Computed values

Q: What does LAK ΔSCF on r²SCAN geometries give for a Ti atom (bonded to 6 N at 1.96 to 2.34 Å; bonded to the added N; 0.3 Å into the electrode from the electrode's outer plane) at N on O's site (1.5 Å into the monoclinic HfO2(010) from the electrode's outer plane) in a stack of monoclinic HfO2(010) sandwiched between TiN(001) electrodes with an excess of 7.5 O atoms/nm² (remark: atoms' shifts narrowly missed their lab check; one small model of the interface; includes a wider rearrangement of the stack)?
A: The Ti 2p CLS vs. the same atom with the defect absent is -0.65 eV.